We ran r2SCAN on Mg2CdZnSe4 (space group P-4m2, No. 115) and found that its atomic volume is 26.0 Å³ per atom.
When FrAgF5 (space group C2/m, No. 12) is calculated with PET-MAD-S 1.6 (machine-learned potential), the ΔEf is -1.75 eV atom⁻¹.
When TiOs2Ge (space group Fm-3m, No. 225) is calculated with HSE06, the ΔEf is -0.60 eV atom⁻¹.
When MgCdHg2Se4 (space group Cm) is calculated with LDA, the ΔEf is -0.52 eV atom⁻¹.
When Y3LuZn2In2 (space group I4mm, No. 107) is calculated with r2SCAN, the atomic volume is 24.0 Å³ per atom.
We ran PBEsol on monoclinic tungstic oxide (space group P21/c, No. 14) (+2% uniaxial strain along [010]) (remark: doubtful: the cells may differ in a second way, such as a distortion that only some of them made, so their differences needn't come from the stated change) and found that its softest optical mode frequency at q = 0 (negative if unstable) is 30.12 1/cm.
When CaPtLi2 (space group P4/mmm, No. 123) (on the lattice of CaPtAu2) is calculated with WC (remark: doubtful), the ⟨vF⟩ is 5.165 10⁵ m/s.
We ran PBEsol on YAgF4 (space group P4/mmm, No. 123) and found that its atomic volume is 14.0 Å³ per atom.
We ran PBEsol on HfZr2 (space group P6/mmm, No. 191) (remark: without LO-TO splitting) and found that its ω_max(Γ) is 164 1/cm.
We ran r2SCAN on CaAl2Se4 (space group I422) and found that its ΔEf is -1.38 eV atom⁻¹.
When GeBi2STe3 (space group R3m) is calculated with rev-vdW-DF2, the atomic volume is 31.8 Å³ per atom.
When Sr2RuAlO6 (space group Fm-3m, No. 225) is calculated with MACE-MPA-0 (machine-learned potential) (remark: not the ground state), the atomic volume is 11.8 Å³ per atom.